* bare W(110) surface, I atom (bonded to Hf, and to 3 W of the surface; one of 2 alike) of intact adsorbed HfI4, adsorbed at an areal density of 0.88/nm²: PBEsol ΔSCF on r2SCAN+rVV10 geometries (remark: not checked against measurements; partly dissociated, with a bond stretched by over 18%) ΔBE(I 3d5/2) vs. I bonded to Hf in HfI4(g) (adsorbate-free surface work function Φ added) -0.91 eV
* bare NiSi(010), in the setting Pnma, whose b is the shortest axis, I atom (bonded to Si and Ni of the surface; one of 2 alike) of reacted SiI4 (split into I2Si (on Ni and Si) and 2 × I (on Ni and Si)), coverage 0.89 per nm²: r2SCAN ΔSCF on r2SCAN+rVV10 geometries (remark: not checked against measurements; the thin slab distorts; the surface is metastable, as it has a lower form; other products may be lower) ΔBE(I 3d5/2) vs. I bonded to Si in SiI4(g) (adsorbate-free surface work function Φ added) -2.30 eV, initial-state component of the I 3d5/2 binding energy shift with respect to I bound to Si in gaseous SiI4, vacuum-referenced by adding the adsorbate-free surface's work function 0.33 eV, electronic relaxation part of the work-function-corrected iodine 3d5/2 XPS shift vs. I attached to Si in SiI4 vapour (Φ of the adsorbate-free surface added) -2.63 eV
* hydroxylated monoclinic HfO2(-111), with 2.3 terminal OH and 2.3 bridging OH per nm², I atom (in HfI2; bonded to Hf, and to Hf of the surface; accepting an H bond from O) of the adsorbed product of the step O-H* + O-HfI3* → (O)2HfI2* + HI (earlier: HfI4 binds at O-H and loses I as HI), coverage 0.76 per nm²: HSE06 ΔSCF on r2SCAN+rVV10 geometries (remark: not checked against measurements; the product may have lower forms) EB(I 3d5/2) − EB(I 3d5/2, I bonded to Hf in HfI4 gas) -2.24 eV
* bare Rh(111) surface, I atom (in ISi; bonded to Si) of reacted SiI4 (split into ISi (on Rh) and 3 × I (on Rh)), adsorbed at an areal density of 1.01/nm²: RPBE ΔSCF on r2SCAN+rVV10 geometries (remark: not checked against measurements; other products may be lower; a charge-transfer final state, so the main line may lie higher) ΔBE(I 3d5/2) vs. I bonded to Si in SiI4(g) (adsorbate-free surface work function Φ added) -1.84 eV
* clean (0001) face of Al2O3 in the alpha phase, I atom (in I3Si; bonded to Si, and to Al of the surface; one of 2 alike) of reacted SiI4 (split into I3Si (on Al and O) and I (on Al)), adsorbed at an areal density of 0.73/nm²: r2SCAN ΔSCF on r2SCAN+rVV10 geometries (remark: not checked against measurements; other products may be lower) EB(I 3d5/2) − EB(I 3d5/2, I bonded to Si in SiI4 gas) -0.53 eV, initial-state part of BE(I 3d5/2) − BE(3d5/2 of Si-bonded I in SiI4 gas) 0.35 eV, electronic relaxation part of the iodine 3d5/2 XPS shift, referenced to I attached to Si in SiI4 vapour -0.88 eV
* (101) surface of α-cristobalite SiO2 with a single-silanol density of 4.9 nm⁻², I atom (in HHfI2O; bonded to Hf; one of 2 alike) of the adsorbed product of the step O-HfI3* + H2O → O-HfI2(OH)* + HI (earlier: HfI4 binds at O-H and loses I as HI), adsorbed at an areal density of 0.61/nm²: HSE06 ΔSCF on r2SCAN+rVV10 geometries (remark: not checked against measurements; the product may have lower forms) EB(I 3d5/2) − EB(I 3d5/2, I bonded to Hf in HfI4 gas) -0.97 eV
* p(2×2) asymmetric-dimer phase of clean Si0.5Ge0.5(100), I atom (bonded to Si of the surface) of reacted SiH2I2 (split into H2ISi (on Ge and Si) and I (on Si)), adsorbed at an areal density of 0.82/nm²: HSE06 ΔSCF on r2SCAN+rVV10 geometries (remark: not checked against measurements; one random arrangement of the alloy; other products may be lower) EB(I 3d5/2) − EB(I 3d5/2, I bonded to Si in SiH2I2 gas) -2.14 eV
* O-precovered Ru(0001) (0.25 ML, hcp sites, 2×2), I atom (bonded to Hf, and to Ru of the surface) of intact adsorbed HfI4, adsorbed at an areal density of 0.99/nm²: RPBE ΔSCF on r2SCAN+rVV10 geometries (remark: not checked against measurements; partly dissociated, with a bond stretched by over 18%; a bond of the surface opens) ΔBE(I 3d5/2) vs. I bonded to Hf in HfI4(g) (adsorbate-free surface work function Φ added) -1.63 eV
* bare Cu(111) surface, I atom (bonded to C, and to 2 Cu of the surface) of intact adsorbed EtI, adsorbed at an areal density of 1.14/nm²: PBEsol ΔSCF on r2SCAN+rVV10 geometries (remark: not checked against measurements) core-level I 3d5/2 binding-energy shift (relative to I bonded to C in gaseous EtI, after adding the adsorbate-free surface's work function) -1.06 eV
* clean RuAl(110) slab, I atom (in I3Ti; bonded to Ti, and to 2 Ru of the surface; one of 2 alike) of reacted TiI4 (split into I3Ti (on Al and Ru) and I (on Al and Ru)), adsorbed at an areal density of 1.00/nm²: RPBE ΔSCF on r2SCAN+rVV10 geometries (remark: not checked against measurements; other products may be lower) core-level I 3d5/2 binding-energy shift (relative to I bonded to Ti in gaseous titanium tetraiodide, after adding the adsorbate-free surface's work function) -1.67 eV
* clean NiAl(110) slab, I atom (bonded to Ni and Al of the surface) of reacted SiI4 (split into Si (on Al and Ni) and 4 × I (on Al and Ni)), adsorbed at an areal density of 1.08/nm²: r2SCAN ΔSCF on r2SCAN+rVV10 geometries (remark: not checked against measurements; other products may be lower) ΔBE(I 3d5/2) vs. I bonded to Si in SiI4(g) (adsorbate-free surface work function Φ added) -2.44 eV, initial-state component of the I 3d5/2 binding energy shift with respect to I bound to Si in gaseous SiI4, vacuum-referenced by adding the adsorbate-free surface's work function 0.11 eV, electronic relaxation part of the work-function-corrected iodine 3d5/2 XPS shift vs. I attached to Si in SiI4 vapour (Φ of the adsorbate-free surface added) -2.55 eV
* (2×2)-O_fcc/Ir(111) at θ_O = 0.25, I atom (bonded to Hf) of intact adsorbed HfI4, adsorbed at an areal density of 0.98/nm²: r2SCAN ΔSCF on r2SCAN+rVV10 geometries (remark: not checked against measurements; partly dissociated, with a bond stretched by over 18%; at best metastable, as a reacted form is lower; a bond of the surface opens) ΔBE(I 3d5/2) vs. I bonded to Hf in HfI4(g) (adsorbate-free surface work function Φ added) -1.94 eV, initial-state component of the I 3d5/2 binding energy shift with respect to I bound to Hf in gaseous HfI4, vacuum-referenced by adding the adsorbate-free surface's work function -0.24 eV, electronic relaxation part of the work-function-corrected iodine 3d5/2 XPS shift vs. I attached to Hf in HfI4 vapour (Φ of the adsorbate-free surface added) -1.70 eV
* p(2×1)-O/Mo(110) (0.5 ML, threefold hollow), I atom (bonded to Hf, and to Mo of the surface) of intact adsorbed HfI4, adsorbed at an areal density of 0.89/nm²: RPBE ΔSCF on r2SCAN+rVV10 geometries (remark: not checked against measurements) ΔBE(I 3d5/2) vs. I bonded to Hf in HfI4(g) (adsorbate-free surface work function Φ added) -1.61 eV
* 4H-SiC(0001), with one OH on each top Si atom, I atom (bonded to Hf; one of 4 alike) of intact adsorbed HfI4, coverage 1.02 per nm²: r2SCAN ΔSCF on r2SCAN+rVV10 geometries (remark: not checked against measurements; an idealized termination) EB(I 3d5/2) − EB(I 3d5/2, I bonded to Hf in HfI4 gas) -3.12 eV, initial-state part of BE(I 3d5/2) − BE(3d5/2 of Hf-bonded I in HfI4 gas) -2.06 eV, electronic relaxation part of the iodine 3d5/2 XPS shift, referenced to I attached to Hf in HfI4 vapour -1.06 eV
* bare amorphous InGaZnO4, I atom (in H2ISi; bonded to Si) of reacted SiH2I2 (split into H2ISi (on O) and I (on Zn)), coverage 0.86 per nm²: HSE06 ΔSCF on r2SCAN+rVV10 geometries (remark: not checked against measurements; one small patch, and a learned potential made the glass; other products may be lower) EB(I 3d5/2) − EB(I 3d5/2, I bonded to Si in SiH2I2 gas) -0.71 eV